DFT results

We ran DFT-PBEsol on a (0001) film of Fe3Sn (about 8 Å thick, with Re for the outermost Sn) (remark: doubtful) and found that its computed E_g is 0.00 eV.

We ran DFT-PBE on Si substituting for As (site 5 of 5) in Ba7Ga4As9 (Pmmn) (1 in 18) (remark: doubtful) and found that its average DOS within approximately ±0.4 eV of the Fermi level is 0.163 states/eV per atom.

We ran DFT-PBEsol on the (10-10) surface of wurtzite ZnTe (P63mc) (14.8 Å film) and found that its average nearest-neighbour interatomic distance is 2.593 Å, its slab thickness between the outermost nuclei is 12.81 Å and its separation of the closest pair of atoms is 2.516 Å.

We ran DFT-PBE on CdMnSe2 (R3m) and found that its bulk modulus B is 47 GPa.

We ran MACE-MPA-0+D3(BJ) (machine-learned potential) on GaAlO₃ (R32) and found that its formation energy is -2.66 eV atom⁻¹.

When a neutral Se-on-Te antisite defect (site 1 of 2) in Cd₆S₃SeTe₂ (P3m1) (36-atom cell, chemical potentials of the pure elements) is calculated with DFT (LDA), the ΔE_f is -0.54 eV.

We ran rev-vdW-DF2 on Fe on the Mo site in WMoTe₄ (P6̄m2) (1 out of 4) and found that its net spin magnetic moment per cell is 2.006 Bohr magnetons and its largest single-site spin moment (m_max) is 2.002 Bohr magnetons.

We ran DFT (LDA) on a neutral O-site vacancy (site 3 of 3) in Cd₅ZnO₆ (P3̄m1) (supercell of 36 atoms) (remark: doubtful) and found that its net spin magnetic moment per cell is 0.100 Bohr magnetons and its largest single-site spin moment (m_max) is 0.008 Bohr magnetons.